DFT results

r2SCAN meta-GGA predicts that Nb substituting for Sc in MgSc2Si2 (P4/mbm) (1 in 12) has a substitution energy of 0.98 eV.
r2SCAN+D3(BJ) gives Ga substituting for Zn (site 1 of 2) in Sr2Zn2As3 (C2/m) (1 in 12) a substitution energy of 0.62 eV.
MACE-MPA-0 (machine-learned potential) gives Bi substituting for Mo (site 2 of 3) in WMo3S7Te (Pm) (1 in 12) (remark: doubtful: it includes the strain energy of another functional's geometry) a substitution energy of 4.90 eV.
PET-OMAD-S (machine-learned potential) predicts that Si substituting for Ga in Sc2ZrGa2 (P4/mbm) (1 in 12) has a substitution energy of -0.68 eV.